[phonons alone in r2SCAN, at 300 K] Zr₃N₂ (R3̄c, #167): electron mean free path λ at room temperature (r2SCAN, with any SOC correction) = 5.1 nm, phonon-limited electrical resistivity at room temperature (r2SCAN, including any spin-orbit correction) = 44.72 micro-ohm cm
[r²SCAN] ordered Ga₀.₅Al₀.₅F₂ (Cc, #9): formation energy per atom = -3.13 eV/atom
[r²SCAN] galena (PbS) (Fm-3m): formation energy per atom = -0.67 eV/atom; vs measured: formation enthalpy = -100.4 kJ/mol (298 K)
[r2SCANh] RbSnBi (C222₁, #20): net spin moment = 0.00 μB per atom
[r²SCAN] Ca3Mg2Cu2Sb4 (P-3m1), (0001) surface: VBM depth below vacuum = 2.86 eV
[PBEsol] Li3Pd4Al (Im-3m): bulk modulus = 113 GPa
[r²SCAN] HgF2 (Fm-3m): formation energy per atom = -1.61 eV/atom; vs measured: formation enthalpy = -100 kcal/mol, or -1.45 eV/atom (298 K)
[r2SCAN+DMFT at 600 K with a fixed double counting] Mn3NTe (Pm-3m), double counting: fixed, bands: r2scan, kelvin: 600: change in resistivity ρ on lowering the assumed scattering rate from Γ to Γ/10 = 3 %, paramagnetic PF (DMFT, 600 K) = 2.9 μW/(cm K²), paramagnetic DMFT electronic thermal conductivity at 600 K = 4.1 W m-1 K-1
[r²SCAN] TiPdPb (P4̄, #81): formation energy per atom = -0.35 eV/atom
[r2SCAN+U] Ba₁₀HgPtV₆O₂₄ (P3, #143): bulk modulus = 55 GPa
[r²SCAN] SrHg₃B₄O₁₀ (P1, #1): bulk modulus = 45 GPa
[anisotropic Eliashberg theory in r2SCAN] Zr₃ON₃ (I4̄3m, #217), spin-orbit: if heavy: anisotropic Eliashberg Tc with the r2SCAN functional (incl. SOC correction, if any) = 8.5 K